Computed values

At the r²SCAN, quasi-harmonic to first order level, Bi₂MgCs₄ [P2₁/c] shows a mean linear thermal expansion coefficient at 300 K from r2SCAN of 33.3 ×10⁻⁶ K⁻¹, a r2SCAN-calculated mean Grüneisen constant at 300 K of 1.25 and a thermal pressure coefficient αK_T at 300 K calculated with r²SCAN of 0.94 MPa/K.

At the r²SCAN, quasi-harmonic to first order level, Zn₃Ag₆Cu₂Si₂ [Pmma] shows a mean linear thermal expansion coefficient at 300 K from r2SCAN of 20.2 ×10⁻⁶ K⁻¹, a r2SCAN-calculated mean Grüneisen constant at 300 K of 2.42 and a thermal pressure coefficient αK_T at 300 K calculated with r²SCAN of 6.17 MPa/K.